DFT results

When a neutral Cd interstitial in H2CdO2 (space group P-3m1) (under +1% of biaxial strain in the (0001) plane (on the ordered crystal's own axes), 45-atom cell, from the pure elements) is calculated with MACE-MPA-0+D3(BJ) (machine-learned potential), the energy of formation is 2.28 eV.